Simulation summary

otherwise H-passivated (110) surface of Si, band of the bend of SiH bonded to two Cl and Si (the higher in wavenumber of 2 such; one mode per cell) at the reacting site after the step SiHCl3(g) → SiHCl2* + Cl* (at two bonded surface atoms (bare Si and bare Si)), cell area 1.3 nm² by r2SCAN+rVV10 (remark: the product may have lower forms) → harmonic normal-mode frequency 804 cm^-1, harmonic frequency with H replaced by D 589 cm^-1
amorphous SiO2 with a surface OH density of 4.1 nm⁻², band of the Si-O stretch of OH bonded to Si (mixed with the motion of the slab's own bonds; one mode per cell) at the reacting site before the step O-H* + SiMe3(OEt) → O-SiMe3* + EtOH, cell area 1.5 nm² by r2SCAN+rVV10 (remark: such values missed their lab check in r2SCAN+rVV10; one small patch, and a learned potential made the glass; less sure, as it couples to atoms that were held) → harmonic normal-mode frequency 924 cm^-1, harmonic frequency with H replaced by D 907 cm^-1
β-Si3N4(0001) with 6.0 NH2 and 6.0 NH per nm², band of the Si-H stretch of SiH3 bonded to N (2 modes per cell) at the reacting site after the step N-H* + SiH3(NiPr2) → N-SiH3* + HNiPr2, 1.5 nm² cell by r2SCAN+rVV10 (remark: such values missed their lab check in r2SCAN+rVV10; the product may have lower forms) → intensity-weighted ⟨ν̃_harm⟩ 2189 cm^-1, anharmonic wavenumber ν̃_anh (Morse approximation) 2112 cm^-1, harmonic frequency with H replaced by D 1575 cm^-1